Compound & Symmetry & System & Theory & Remark & Hf 4f core-level shift (CLS) referenced to the ideal bulk crystal [eV] \\
\hline
monoclinic HfO2 & P21/c & interstitial F next to interstitial H, charge 0, atom: Hf with 7 O at 2.05 to 2.35 Å and 1 F at 2.31 Å, 2.3 Å from the defect & HSE06 ΔSCF on r²SCAN geometries & such values missed their lab check, which had only other elements; the frozen core may make Hf's shifts 10 to 20% too large & 0.35 \\